First-principles data

Sr2PbS3 [Immm]; r2SCAN+rVV10; shortest Pb–S bond length: 2.99 Å; shortest Sr–S bond length: 2.99 Å
cubic AuCo₃N [Pm3̄m, #221]; r²SCAN; shortest Co–N bond length: 1.91 Å; shortest Co–Au bond length: 2.70 Å
C7H9NO2S [P1]; r2SCAN+rVV10; shortest H–N bond length: 1.02 Å; shortest C–H bond length: 1.08 Å; C–C nearest-neighbor distance: 1.39 Å; shortest O–S bond length: 1.44 Å
orthorhombic GaCuIrCa₂ [Imm2, #44]; r²SCAN; shortest Ir–Ga bond length: 2.47 Å; shortest Cu–Ga bond length: 2.55 Å; shortest Ca–Cu bond length: 3.03 Å
orthorhombic BaTeSe [Amm2, #38]; r2SCAN+rVV10; shortest Te–Se bond length: 2.71 Å; Te–Te nearest-neighbor distance: 3.12 Å; shortest Ba–Se bond length: 3.27 Å
tetragonal Zn₂Rh₄HfGe [P4/mmm, #123]; r²SCAN; shortest Rh–Ge bond length: 2.58 Å; shortest Rh–Zn bond length: 2.58 Å; shortest Hf–Rh bond length: 2.71 Å
Sr2Ag15Zn2 [R-3m]; r²SCAN; Zn–Zn nearest-neighbor distance: 2.64 Å; Ag–Ag nearest-neighbor distance: 2.77 Å; shortest Sr–Ag bond length: 3.38 Å
BaRuAsF [P4/nmm]; r²SCAN; shortest Ru–As bond length: 2.44 Å; shortest Ba–F bond length: 2.62 Å
Ga3I2Br [Cmcm]; r2SCAN+rVV10; Ga–Ga nearest-neighbor distance: 2.44 Å; shortest Ga–Br bond length: 2.58 Å; shortest Ga–I bond length: 2.71 Å
tetragonal Mo₂AcCaO₈ [I4̄, #82]; r2SCAN+U; shortest Mo–O bond length: 1.78 Å; shortest Ca–O bond length: 2.46 Å; shortest Ac–O bond length: 2.56 Å
rhombohedral Pu₇SbBr₁₂ [R3̄, #148]; r2SCAN+U; shortest Pu–Br bond length: 3.02 Å; shortest Pu–Sb bond length: 3.14 Å
Fe3Se4 [I41]; r²SCAN; shortest Fe–Se bond length: 2.36 Å
orthorhombic FeMnB₂ [Amm2, #38]; r²SCAN; B–B nearest-neighbor distance: 1.78 Å; shortest Fe–B bond length: 2.17 Å; shortest Mn–B bond length: 2.18 Å
cubic Rh₄MgSc [F4̄3m, #216]; r²SCAN; Rh–Rh nearest-neighbor distance: 2.56 Å; shortest Mg–Rh bond length: 3.01 Å; shortest Sc–Rh bond length: 3.01 Å
cubic Au₃Nd₃Sb₄ [I4̄3d, #220]; r2SCAN+rVV10; shortest Au–Sb bond length: 2.81 Å; shortest Nd–Au bond length: 3.07 Å
cubic Np₃Te₄ [I4̄3d, #220]; r2SCAN+rVV10; shortest Np–Te bond length: 3.18 Å